β-Si3N4(0001) with 6.0 NH2 and 6.0 NH per nm², then modified (added HCl: 2.7 per nm²), recoil ejection of NH4 from the surface, kick along the outward normal to the group NH4 as a whole, which has no covalent bonds to the surface and whose N lies 1.01 Å below the highest atom, 1.50 nm² cell at 0 K
functional: RPBE on r²SCAN geometries
remark: not checked against measurements; it's an ion on the surface but leaves neutral, so this includes moving an electron
frozen-fragment dissociation energy for loss of neutral NH₄: 4.99 eV

(100) surface of TiN, initially bare, with 22.4 fluorine atoms added per square nanometer, recoil ejection of F from the surface, kick along the outward normal to the F atom, which has 1 F-Ti bond to the surface and is outermost, 0.71 nm² cell at 0 K
functional: DFT (r2SCAN)
remark: not checked against measurements
neutral F removal energy at frozen geometry: 5.32 eV

(2×1)-reconstructed Si(100) surface with one H per dimer atom, to which 1.7 HF per nm² are then added, recoil ejection of SiF2 from the surface, kick along the outward normal to the group SiF2 as a whole, which has 2 Si-Si bonds to the surface and whose Si lies 1.38 Å below the highest atom, 1.18 nm² cell at 0 K
functional: RPBE on r²SCAN geometries
remark: the same calculation in r2SCAN missed its lab check on differences between elements' cohesive energies
frozen-fragment dissociation energy for loss of neutral SiF₂: 2.83 eV

Si₀.₅Ge₀.₅(100)-(2×1):H surface (initially one H per dimer atom) with HCl added at a coverage of 1.6 nm⁻², recoil ejection of GeH2 from the surface, kick along the outward normal to the group GeH2 as a whole, which has 1 Ge-Ge and 1 Ge-Si bonds to the surface and whose Ge lies 1.82 Å below the highest atom, 1.22 nm² cell at 0 K
functional: PBEsol on r²SCAN geometries
remark: not checked against measurements
frozen-fragment dissociation energy for loss of neutral GeH₂: 4.39 eV